DFT results

- BiSbS3 (C2, monoclinic), +3.6% (100) biaxial strain, out-of-plane dimension fixed: DFT-PBE average nearest-neighbour interatomic distance 2.536 Å, smallest first-neighbour distance of bismuth 2.611 Å, maximum distance from Bi to its first-shell neighbors 2.638 Å